Calculated properties

Task: estimate the PET-MAD-S 1.6 (machine-learned potential) result for the Al$_2$Mg (100) surface (Cmcm, orthorhombic) (slab thickness = 8.3 Å).
Answer: specific surface energy 0.9 J/m2

Task: estimate the DFT-PBE result for the rutile WO$_2$ (100) surface (P4$_2$/mnm, tetragonal) (slab thickness = 7.5 Å).
Answer: specific surface energy 1.6 J/m2

Q: What does DFT-PBEsol give for the (110) surface of Mg2CdZnO4 (P4mm) (11.0 Å film)?
A: The specific surface energy is 0.6 J/m2.

Task: estimate the DFT-PBEsol result for the PtCoSi$_2$ (010) surface (Pmc2$_1$, orthorhombic) (slab thickness = 5.9 Å).
Answer: specific surface energy 2.4 J/m2